Simulation summary

Crystal  Case  Method  Remark  Molecular adsorption energy (negative if bound) [eV]
methylated amorphous SiO2 with 2.8 × 10¹⁴ Si-CH3/cm² and 1.4 × 10¹⁴ OH/cm² (SiOCH model)  RuO4 adsorbed on a full inhibitor layer of octylphosphonic acid (bound by OctPO3H2 + OH* → PC8H18O3* + H2O; 0.7 per nm²), slab cell with a surface area of 1.45 nm²  rev-vdW-DF2//r2SCAN+rVV10  not checked against measurements; one patch of a glass that a learned potential made; the slab may have a lower form  -0.29
bare W(110) surface  Hf(NO3)4 adsorbed on a full inhibitor layer of aniline (bound by aniline → C6H6N* + ½ H2; 2.0 per nm²), less one molecule per cell,, slab cell with a surface area of 1.48 nm²  r2SCAN+rVV10  not checked against measurements; the adsorbed precursor is ionized, so this holds only at about one per cell  -0.86
bare Ru(0001) surface  tetrakis(tert-butoxo)hafnium adsorbed on a full inhibitor layer of trimethoxy(propyl)silane (bound by Si(nPr)(OMe)3 → SiC6H15O3* + ½ H2; 1.9 per nm²), less one molecule per cell,, slab cell with a surface area of 1.57 nm²  r2SCAN+rVV10  not checked against measurements  -1.26
amorphous Si3N4, surface groups: 4.3 NH2/nm² + 4.3 NH/nm²  bis(cyclopentadienyl)cobalt adsorbed, slab cell with a surface area of 1.16 nm²  HSE06-D3(BJ)//r2SCAN+rVV10  not checked against measurements; one patch of a glass that a learned potential made; the slab has a lower form  -0.79